In<sub>2</sub>HfSiO<sub>7</sub> (space group No. 8) | vdW-DF3-opt1 (remark: doubtful: the cell and its end members may not have kept one structure) | formation energy referenced to the C2/m phases of In<sub>2</sub>Hf<sub>2</sub>O<sub>7</sub> and In<sub>2</sub>Si<sub>2</sub>O<sub>7</sub> 0.583 meV atom⁻¹